Simulation summary

When ZrCl2 (P63/mmc) (carriers: electrons) is calculated with a calculation of masses (PBEsol's bands fitted to HSE06's, without spin-orbit coupling), the effective mass m* of electrons along the axis of smallest mass from the HSE06 hybrid functional is 0.63 mₑ, the effective mass m* of electrons along the axis of largest mass from the HSE06 hybrid functional is 0.76 mₑ, the HSE06 electron DOS mass is 2.17 mₑ, the assured m*_DOS,e (HSE06) is 2.17 mₑ, the electron complexity factor (HSE06) is 5.9 and the assured HSE06 conduction-band complexity factor is 5.9.
We ran a calculation of masses (PBEsol's bands fitted to HSE06's, with spin-orbit coupling only for holes) on 2H-LiNbS2 (P63/mmc) (carriers: both) and found that its effective mass m* of electrons along the axis of smallest mass from the HSE06 hybrid functional is 0.44 mₑ, its effective mass m* of electrons along the axis of largest mass from the HSE06 hybrid functional is 0.65 mₑ, its HSE06 electron DOS mass is 1.82 mₑ, its assured m*_DOS,e (HSE06) is 1.82 mₑ, its electron complexity factor (HSE06) is 5.9 and its assured HSE06 conduction-band complexity factor is 5.9.
When GaAlO3 (R-3) (carriers: electrons) is calculated with a calculation of masses (PBEsol's bands fitted to HSE06's, without spin-orbit coupling), the effective mass m* of electrons along the axis of smallest mass from the HSE06 hybrid functional is 0.34 mₑ and the smallest HSE06-calculated vertical energy difference between the electron band and the next band near the CB edge is 2.93 eV.
We ran a calculation of masses (PBEsol's bands fitted to HSE06's, with spin-orbit coupling) on Pb2TeI2 (P-3m1, No. 164) (carriers: electrons) and found that its effective mass m* of electrons along the axis of smallest mass from the HSE06 hybrid functional is 0.14 mₑ, its effective mass m* of electrons along the axis of largest mass from the HSE06 hybrid functional is 5.03 mₑ, its HSE06 electron DOS mass is 0.36 mₑ, its assured m*_DOS,e (HSE06) is 0.36 mₑ, its electron complexity factor (HSE06) is 2.2 and its assured HSE06 conduction-band complexity factor is 2.2.
We ran a calculation of masses (PBEsol's bands fitted to HSE06's, with spin-orbit coupling only for holes) on NaCaIBr2 (Cmcm, No. 63) (carriers: both) and found that its effective mass m* of electrons along the axis of smallest mass from the HSE06 hybrid functional is 0.28 mₑ, its effective mass m* of electrons along the axis of largest mass from the HSE06 hybrid functional is 0.36 mₑ, its HSE06 electron DOS mass is 0.33 mₑ, its assured m*_DOS,e (HSE06) is 0.33 mₑ, its electron complexity factor (HSE06) is 1.0 and its assured HSE06 conduction-band complexity factor is 1.0.
We ran a calculation of masses (PBEsol's bands fitted to HSE06's, with spin-orbit coupling only for holes) on CsCaICl2 (Cmcm, No. 63) (carriers: both) and found that its effective mass m* of electrons along the axis of smallest mass from the HSE06 hybrid functional is 0.38 mₑ, its effective mass m* of electrons along the axis of largest mass from the HSE06 hybrid functional is 0.94 mₑ, its HSE06 electron DOS mass is 1.04 mₑ, its assured m*_DOS,e (HSE06) is 0.41 mₑ, its electron complexity factor (HSE06) is 2.2 and its assured HSE06 conduction-band complexity factor is 1.0.
When Mg6SbPN2 (P4/mmm, No. 123) (carriers: both) is calculated with a calculation of masses (PBEsol's bands fitted to HSE06's, with spin-orbit coupling), the effective mass m* of electrons along the axis of smallest mass from the HSE06 hybrid functional is 0.29 mₑ, the effective mass m* of electrons along the axis of largest mass from the HSE06 hybrid functional is 0.30 mₑ, the HSE06 electron DOS mass is 0.68 mₑ, the assured m*_DOS,e (HSE06) is 0.39 mₑ, the electron complexity factor (HSE06) is 3.6 and the assured HSE06 conduction-band complexity factor is 1.8.
When YGeSbO6 (P312, No. 149) (carriers: electrons) is calculated with a calculation of masses (PBEsol's bands fitted to HSE06's, without spin-orbit coupling), the effective mass m* of electrons along the axis of smallest mass from the HSE06 hybrid functional is 0.39 mₑ, the effective mass m* of electrons along the axis of largest mass from the HSE06 hybrid functional is 0.49 mₑ, the HSE06 electron DOS mass is 0.41 mₑ, the assured m*_DOS,e (HSE06) is 0.41 mₑ, the electron complexity factor (HSE06) is 1.0 and the assured HSE06 conduction-band complexity factor is 1.0.
We ran a calculation of masses (PBEsol's bands fitted to HSE06's, without spin-orbit coupling) on barium hydride iodide (BaHI) (P4/nmm, No. 129) (carriers: electrons) and found that its effective mass m* of electrons along the axis of smallest mass from the HSE06 hybrid functional is 0.39 mₑ, its effective mass m* of electrons along the axis of largest mass from the HSE06 hybrid functional is 0.81 mₑ, its HSE06 electron DOS mass is 0.49 mₑ, its assured m*_DOS,e (HSE06) is 0.49 mₑ, its electron complexity factor (HSE06) is 1.1 and its assured HSE06 conduction-band complexity factor is 1.1.
When tetragonal inverse spinel zinc germanate (carriers: electrons) is calculated with DFT-HSE06, the effective mass m* of electrons along the axis of smallest mass from the HSE06 hybrid functional is 0.28 mₑ, the effective mass m* of electrons along the axis of largest mass from the HSE06 hybrid functional is 0.29 mₑ, the HSE06 electron DOS mass is 0.28 mₑ, the assured m*_DOS,e (HSE06) is 0.28 mₑ, the electron complexity factor (HSE06) is 1.0 and the assured HSE06 conduction-band complexity factor is 1.0.
When AgZn2GaTe4 (I-42m, No. 121) (carriers: electrons) is calculated with a calculation of masses (PBEsol's bands fitted to HSE06's, with spin-orbit coupling), the effective mass m* of electrons along the axis of smallest mass from the HSE06 hybrid functional is 0.12 mₑ, the effective mass m* of electrons along the axis of largest mass from the HSE06 hybrid functional is 0.12 mₑ, the HSE06 electron DOS mass is 0.11 mₑ, the assured m*_DOS,e (HSE06) is 0.11 mₑ, the electron complexity factor (HSE06) is 0.9 and the assured HSE06 conduction-band complexity factor is 0.9.